| Formula | Space group | Theory | Formation energy [eV per atom] |
|---|---|---|---|
| Bi2Be2SiO7 | P-421m, No. 113 | r2SCAN+rVV10 | -2.35 |
| RbHf3TiN5 | P3m1, No. 156 | DFT (r2SCAN) | -1.61 |